Simulation summary

Q: What does r2SCAN+rVV10 give for SrCl2·6H2O in No. 150?
A: The hole mass (in the ab plane) is 23 m_e and the hole mass (along c) is 1.1 m_e.